First-principles data

| Crystal | Space group | System | Functional | Remark | Change in rigid work of separation per S atom relative to the pure crystal [eV] | Peak cohesive stress in unrelaxed cleavage, approximated by the stress at r2SCAN's peak-stress opening [GPa] | Relative shift of the maximum traction from the pure-crystal value, estimated at the opening of maximum traction in r2SCAN [%] |
|---|---|---|---|---|---|---|---|
| cubic NTi | No. 225 | (100) cleavage with S replacing N atoms at the fracture plane, 2.79 S per nm² or 1 per 4 primitive cells of the plane, neutral cell, cut between atomic planes 2.12 Å apart, with Ti and N outermost on both sides | PBEsol on rescaled r2SCAN geometries | not checked against measurements | -1.18 | 28.9 | -13.7 |